{"formula": "Cu2F3", "sg": "Imm2", "xc": "HSE06", "computed band gap in one spin channel [eV]": 3.98}